Computed values

Calculations on Ag substitutional for Cu at the θ-CuAl$_2$ (211) twin boundary (solute at the most compressed Cu site of the GB, 1 atom per 0.74 nm²) with DFT-r2SCAN (remark: not checked against measurements) yield a solute binding energy relative to a substitutional site in bulk CuAl$_2$, negative if bound of -0.01 eV.